First-principles data

Ti10GeSb6 in P-31m
functional: r2SCAN
real part of the relative permittivity at 633 nm: 0.20
imaginary part of the dielectric constant at a wavelength of 633 nm: 17

CrLi₆H₈ in Fm-3m
functional: r2SCAN
interband part of Im ε(ω) at a photon energy of 0.5 eV: 13
interband part of Im ε(ω) at a photon energy of 0.75 eV: 6.9
interband part of Im ε(ω) at a photon energy of 1 eV: 2.6
interband part of Im ε(ω) at a photon energy of 1.25 eV: 0.60
interband part of Im ε(ω) at a photon energy of 1.5 eV: 0.35
interband part of Im ε(ω) at a photon energy of 2 eV: 0.52

BaLa2CrO5 in Immm
functional: r2SCAN+U
shortest Cr–O bond length: 1.93 angstrom
shortest La–O bond length: 2.40 angstrom
shortest Ba–O bond length: 3.03 angstrom

Zn₆RuLa₂ in C2/m
functional: r2SCAN
average La Bader charge: 1.35 e
average Ru Bader charge: -0.92 e
average Zn Bader charge: -0.29 e

FeTa₃N in Cmcm
functional: r2SCAN
elastic constant C44: 115 GPa
elastic constant C55: 148 GPa
elastic constant C66: 163 GPa

CuLaSi in Immm
functional: r2SCAN
interband part of Im ε(ω) at a photon energy of 3 eV: 11
interband part of Im ε(ω) at a photon energy of 5 eV: 9.2

YSc2ZrO in P4/mmm
functional: r2SCAN
unscreened plasma energy of the conduction electrons: 2.39 eV
lowest plasmon energy: 8.11 eV
plasmonic quality factor −ε1/ε2 at 633 nm: 0.17
percentage of solar radiation absorbed by an opaque slab: 44 %
VLT (10 nm film): 33 %
mean imaginary dielectric constant ε₂ due to interband transitions at wavelengths of 800 to 2500 nm: 36

Ru₃PaH in Pm-3m
functional: r2SCAN
electronic DOS at the Fermi energy: 0.66 per eV per atom

Ru₆CrSc₅ in Immm
functional: r2SCAN
formation enthalpy: -0.45 eV atom⁻¹

Sc3Pd2Zn3 in P-62m
functional: r2SCAN
width of the hyperbolic frequency range: 0.00 eV
mean imaginary dielectric constant ε₂ due to interband transitions at wavelengths of 800 to 2500 nm: 53

V₂Ba₂O₇ in C2/m
functional: r2SCAN
formation enthalpy: -2.98 eV atom⁻¹

MnV₂O₁₀P₂ in P2₁/c
functional: r2SCAN+U
valence-band separation Ev1 − Ev2 within the VBM spin channel: 0.00 eV